{"compound": "wurtzite GaN", "space_group": "P63mc", "system": "interstitial Rh, charge +1, spin 1, about C3v symmetry, nucleus: Ga with 4 N at 1.94 to 1.96 Å, 3.95 Å from the atom with the most spin, mean of 3 alike", "method": "HSE", "remark": "the isotropic part lacks core polarization", "isotropic hyperfine parameter a(⁶⁹Ga) [MHz]": 21.7, "⁶⁹Ga anisotropic hyperfine parameter b (A∥ = a + 2b) [MHz]": 2.25}
{"compound": "monoclinic gallia", "system": "manganese-for-gallium substitution, charge -1, spin 5/2, on the Ga site with 6 O at a mean 2.00 Å, about Cs symmetry, nucleus: Ga with 6 O at 1.89 to 2.10 Å, 3.05 Å from the atom with the most spin, mean of 2 alike", "method": "DD-PBE0 on HSE06 geometries", "remark": "the isotropic part lacks core polarization", "isotropic hyperfine parameter a(⁶⁹Ga) [MHz]": 6.22, "⁶⁹Ga anisotropic hyperfine parameter b (A∥ = a + 2b) [MHz]": 0.60}